Simulation summary

Cu6MnO8 [I4/mmm]; r2SCAN+rVV10; DOS within ~0.4 eV of E$_{F}$ 0.350 states/eV per atom; near-E$_{F}$ spin polarization 7.36 %; maximum spin magnetic moment on a single atom 3.978 μB
AlB2-type ZrB2 [P6/mmm], Ru substituting for Zr, 1 in 8; hybrid DFT (HSE06); DOS within ~0.4 eV of E$_{F}$ 0.201 states/eV per atom